DFT results

With HSE06 hybrid DFT, we obtain for a beryllium-on-carbon substitution in 4H-SiC (4H polytype, charge +1, spin 3/2, on the quasi-cubic site of C, about C3v symmetry, nucleus: Si with 4 C at 1.87 to 1.90 Å, 4.76 Å from the atom with the most spin, mean of 3 alike) (remark: this charge is never the stable one; the isotropic part lacks core polarization) a ²⁹Si principal hyperfine coupling constant (smallest in magnitude) of -3.77 MHz, an intermediate-magnitude principal value of the ²⁹Si hyperfine tensor of -3.88 MHz and a silicon-29 hyperfine interaction along the principal axis of strongest coupling of -7.19 MHz.